Compound  Space group  Case  Theory  Remark  Result
ZrTiPd2Cu2In2  P-4m2, no. 115  -  r2SCAN+rVV10  -  density of states within about 0.4 eV of the Fermi level 0.434 states/eV per atom
Mo2Zn9Al3  P-3m1  neutral Mo vacancy, 42-atom cell  PBEsol  -  density of states within about 0.4 eV of the Fermi level 0.292 states/eV per atom
SrCaPd2Ga4Si2  C2, no. 5  -  HSE06  -  density of states within about 0.4 eV of the Fermi level 0.253 states/eV per atom; energy of mixing from CaPdGa2Si and SrPdGa2Si in the Imm2 structure 3.165 meV/atom
FePt3Ni8 intermetallic  P2/m, no. 10  -  HSE06  -  density of states within about 0.4 eV of the Fermi level 0.323 states/eV per atom; spin polarisation near the Fermi level -45.52 %; largest spin moment on one atom 3.567 μB
Sr3Al2SnO9 (strontium aluminum tin oxide)  P-3m1, no. 164  -  PBEsol  doubtful: the average over energy may be far from the value at the Fermi level itself, and can even change the other way  density of states within about 0.4 eV of the Fermi level 0.586 states/eV per atom
Yb2CoNi3Si4 (ytterbium cobalt nickel silicide)  C222, no. 21  -  AM05  4f moments left out  density of states within about 0.4 eV of the Fermi level 0.636 states/eV per atom; spin polarisation near the Fermi level 0.58 %; largest spin moment on one atom 0.118 μB
BaCaGa2Si2 (barium calcium gallium silicide)  P6_3/mmc, no. 194  neutral missing barium atom (v_Ba), cell size N_atoms = 36  HSE06  -  density of states within about 0.4 eV of the Fermi level 0.289 states/eV per atom
RuIrO4 (ruthenium iridium oxide)  I4_1md, no. 109  -  BLYP  -  density of states within about 0.4 eV of the Fermi level 0.529 states/eV per atom
TiNi3Si8  R-3m  -  PBEsol  -  density of states within about 0.4 eV of the Fermi level 0.397 states/eV per atom
CuGe2P3  Imm2, no. 44  -  BEEF-vdW  -  density of states within about 0.4 eV of the Fermi level 0.092 states/eV per atom
Rh4PdAl5 intermetallic  P4/mmm, no. 123  neutral missing rhodium atom (v_Rh) (site 1 of 2), cell size N_atoms = 40  r2SCAN  -  density of states within about 0.4 eV of the Fermi level 0.296 states/eV per atom
BaAg2VS4  I222  -  PBEsol  -  density of states within about 0.4 eV of the Fermi level 0.331 states/eV per atom; spin polarisation near the Fermi level 87.48 %; largest spin moment on one atom 0.962 μB
HfCr3  C2/m  -  HSE06  -  density of states within about 0.4 eV of the Fermi level 0.482 states/eV per atom
YPd3AuB (yttrium palladium gold boride)  P-31m, no. 162  neutral boron self-interstitial (B_i), cell size N_atoms = 36  r2SCAN+SOC  -  density of states within about 0.4 eV of the Fermi level 0.377 states/eV per atom
TiVGe (titanium vanadium germanide)  I4/mmm, no. 139  -  LDA  -  density of states within about 0.4 eV of the Fermi level 0.663 states/eV per atom
Ta2Pt9Al intermetallic  P4/mmm, no. 123  neutral missing platinum atom (v_Pt) (site 2 of 4), cell size N_atoms = 24  PBEsol  -  density of states within about 0.4 eV of the Fermi level 0.518 states/eV per atom
δ-Al3Ni2  -  palladium atom occupying an aluminum lattice site (Pd_Al) (6-fold site), 1/18 substitution  PBEsol  -  density of states within about 0.4 eV of the Fermi level 0.378 states/eV per atom
Ni2AuZn intermetallic  P4/mmm, no. 123  -  LDA  -  density of states within about 0.4 eV of the Fermi level 1.118 states/eV per atom; spin polarisation near the Fermi level -21.80 %; largest spin moment on one atom 0.208 μB
BaCuSn  P63/mmc  neutral Sn interstitial, 24-atom cell  HSE06  doubtful: a label or description may not fit the structure that was computed  density of states within about 0.4 eV of the Fermi level 0.381 states/eV per atom
Ga2Al3O8 (gallium aluminum oxide)  C2/m, no. 12  -  OFR2  -  density of states within about 0.4 eV of the Fermi level 0.390 states/eV per atom
Ra2CaPtO6 (radium calcium platinum oxide)  Fm-3m, no. 225  neutral oxygen self-interstitial (O_i), cell size N_atoms = 40  HSE06  -  density of states within about 0.4 eV of the Fermi level 0.380 states/eV per atom
Ni  R-3m, no. 166  neutral monovacancy (v_Ni) (site 1 of 2), cell size N_atoms = 27  r2SCAN  -  density of states within about 0.4 eV of the Fermi level 1.109 states/eV per atom; spin polarisation near the Fermi level -72.51 %; net spin moment of the cell 18.18 μB; largest spin moment on one atom 0.820 μB
NbWSe3Te  P3m1  neutral Se vacancy (site 2 of 6), 48-atom cell  rev-vdW-DF2  doubtful: the cells may differ in a second way, such as a distortion that only some of them made, so their differences needn't come from the stated change  density of states within about 0.4 eV of the Fermi level 0.541 states/eV per atom
Hf3V2Ge3  P63/mcm  Ta substituting for Hf, 1 in 12  PBEsol  -  density of states within about 0.4 eV of the Fermi level 0.637 states/eV per atom
Sr4TaTi3O12 (strontium tantalum titanium oxide)  Im-3m, no. 229  neutral missing oxygen atom (v_O) (next to 1 Ta and 1 Ti), cell size N_atoms = 40  HSE06  -  density of states within about 0.4 eV of the Fermi level 0.178 states/eV per atom
VSn3S6Se2  P2/m, no. 10  lead atom occupying a tin lattice site (Pb_Sn) (site 2 of 3), 1/6 substitution  rVV10  -  density of states within about 0.4 eV of the Fermi level 0.412 states/eV per atom; spin polarisation near the Fermi level 31.46 %; net spin moment of the cell 1.136 μB; largest spin moment on one atom 0.648 μB
InAlPSb  P2_1/m, no. 11  neutral phosphorus-on-antimony antisite defect (P_Sb), cell size N_atoms = 32  r2SCAN  -  density of states within about 0.4 eV of the Fermi level 0.262 states/eV per atom
ordered Sn0.4Ge0.6  Cm, no. 8  manganese atom occupying a tin lattice site (Mn_Sn) (next to 3 Ge and 1 Sn), 1/12 substitution  r2SCAN+rVV10  -  density of states within about 0.4 eV of the Fermi level 0.177 states/eV per atom; spin polarisation near the Fermi level 28.75 %; net spin moment of the cell 3.824 μB; largest spin moment on one atom 3.986 μB
Hf5ZrC3N3  Amm2, no. 38  -  r2SCAN  -  density of states within about 0.4 eV of the Fermi level 0.210 states/eV per atom
VCo7  Fm-3m  neutral Co vacancy (next to 10 Co and 2 V), 32-atom cell  LDA (VWN)  doubtful  density of states within about 0.4 eV of the Fermi level 1.349 states/eV per atom; spin polarisation near the Fermi level -38.68 %; net spin moment of the cell 31.01 μB; largest spin moment on one atom 1.691 μB
Y2CuGeBi  P6_3/mmc, no. 194  -  HISS  -  density of states within about 0.4 eV of the Fermi level 0.163 states/eV per atom
Na2NiH4 (sodium nickel hydride)  I4/mmm, no. 139  zinc atom occupying a nickel lattice site (Zn_Ni), 1/9 substitution  HSE06  -  density of states within about 0.4 eV of the Fermi level 0.117 states/eV per atom